Simulation summary

1. Ta vacancy on Al/Ta-terminated D022 Al3Ta(112), bulk-terminated surface: RPBE + transition-state theory with r2SCAN vibrations (remark: the same calculation in r2SCAN missed its lab check on pure metals' adatoms; uses lower magnetic states in which it wasn't relaxed) log10 of the defect diffusion coefficient along [111̄] in cm²/s at 300 °C -46.0, log₁₀ δD (surface mass transport, cm³/s, 100 °C, along [111̄], stoichiometric) -81.9, log₁₀ δD (surface mass transport, cm³/s, 300 °C, along [111̄], stoichiometric) -55.8, log₁₀ δD (surface mass transport, cm³/s, 400 °C, along [111̄], stoichiometric) -48.6
2. tetragonal Pt₂Si (I4/mmm), complex of one Pt atom on an Si site and one Si vacancy: RPBE + transition-state theory with r2SCAN vibrations (remark: the same calculation in r2SCAN missed its lab check on diffusion in compounds; a lower path may exist) log₁₀(Dd / cm² s⁻¹) of the defect itself at 300 °C, perpendicular to the c axis -19.8
3. silicon monovacancy on the mixed osmium–silicon termination of CsCl-type OsSi(110), bulk-terminated surface: PBEsol + transition-state theory with r2SCAN vibrations (remark: the same calculation in r2SCAN missed its lab check on pure metals' adatoms; this ideal face wouldn't be stable in equilibrium) log10 of the defect diffusion coefficient along [001] in cm²/s at 300 °C -7.6, log₁₀ δD (surface mass transport, cm³/s, 100 °C, along [001], stoichiometric) -52.5, log₁₀ δD (surface mass transport, cm³/s, 300 °C, along [001], stoichiometric) -37.4, log₁₀ δD (surface mass transport, cm³/s, 400 °C, along [001], stoichiometric) -33.3
4. orthorhombic RhSi (Pnma), Rh–Si vacancy pair: PBEsol + transition-state theory with r2SCAN vibrations (remark: the same calculation in r2SCAN missed its lab check on diffusion in compounds; a lower path may exist) base-10 logarithm of the b-axis defect diffusivity in cm²/s at 300 °C -13.7
5. the Sc vacancy on Al-terminated L12 Al3Sc(210), ideal cut, lowest-energy termination: r2SCAN + transition-state theory with r2SCAN vibrations (remark: this method missed its lab check on pure metals' adatoms; its lowest form is Al vacancy plus Sc vacancy plus Al adatom; a lower form of the defect may exist; this ideal face wouldn't be stable in equilibrium) log10 of the defect diffusion coefficient along [001] in cm²/s at 300 °C -23.8, log₁₀ δD (surface mass transport, cm³/s, 100 °C, along [001], stoichiometric) -52.4, log₁₀ δD (surface mass transport, cm³/s, 300 °C, along [001], stoichiometric) -37.1, log₁₀ δD (surface mass transport, cm³/s, 400 °C, along [001], stoichiometric) -32.9
6. NiAl (Pm-3m), interstitial Ni: r2SCAN + transition-state theory with r2SCAN vibrations (remark: this method missed its lab check on diffusion in compounds) log10(D_defect / cm² s⁻¹) at 300 °C -4.9
7. Ni vacancy on Ni/Si-terminated fluorite NiSi2(331), unreconstructed surface, lowest-energy termination: PBEsol + transition-state theory with r2SCAN vibrations (remark: the same calculation in r2SCAN missed its lab check on pure metals' adatoms; its lowest form is Si vacancy plus Si on Ni's site; a lower path may exist; this ideal face wouldn't be stable in equilibrium) log10 of the defect diffusion coefficient along [1̄10] in cm²/s at 300 °C -13.9
8. the Mo adatom on bcc Mo(321), ideal cut: PBEsol + transition-state theory with r2SCAN vibrations (remark: the same calculation in r2SCAN missed its lab check) log10 of the defect diffusion coefficient in cm²/s at 300 °C perpendicular to [1̄11] -16.1, log10 of the in-plane surface mass-transfer diffusivity δD perpendicular to [1̄11] in cm³/s at 100 °C -39.8, log10 of the in-plane surface mass-transfer diffusivity δD perpendicular to [1̄11] in cm³/s at 300 °C -29.0, log10 of the in-plane surface mass-transfer diffusivity δD perpendicular to [1̄11] in cm³/s at 400 °C -26.1